First-principles data

Compound & System & Method & Remark & Initial-state O 1s binding-energy shift (relative to its element's mean in the defect-free film) [eV] & Initial-state O 1s binding-energy shift (relative to the same atom without the defect) [eV] \\
\hline
amorphous In-Ga-Zn-O (In:Ga:Zn = 2:2:1) & O atom (bonded to 3 In and 1 Ga; 3.23 Å from the defect) at interstitial H (charge -1; as a hydroxyl; nearest metals In at 2.6 Å, In at 2.8 Å, In at 2.9 Å, Ga at 3.0 Å and In at 3.1 Å) & r2SCAN & not checked against measurements; a learned potential made the glass; the structure isn't a minimum in HSE06; metals trap two of the electrons, and in HSE06 such forms are almost never as stable as charge +1; includes a lasting rearrangement of the glass; without the cell's charged background, about 0.2 eV higher per unit of positive charge; with the core hole its sign may differ & 0.05 & 0.14 \\
amorphous InGaZnO4 of low density (4.75 g/cm³) & O atom (bonded to 1 In, 1 Ga and 1 Zn; 2.46 Å from the defect) at interstitial H (charge +1; as a hydroxyl; nearest metals Zn at 2.4 Å, Zn at 2.4 Å, Ga at 2.7 Å, In at 2.9 Å and Zn at 3.4 Å) & r2SCAN & not checked against measurements; a learned potential made the glass; without the cell's charged background, about 0.2 eV higher per unit of positive charge; with the core hole its sign may differ & 0.44 & 0.27 \\